Simulation summary

Formula; Space group; Case; Functional; Result
monoclinic Nb₂Sn₂O₇; No. 12; -; MACE-MPA-0 (machine-learned potential); ΔE_f -2.2 eV per atom
orthorhombic HfCu₂BaS₄; No. 23; uniaxial strain ∥ [100]: -1.2%; AM05; calculated minimum direct energy gap 1.536 eV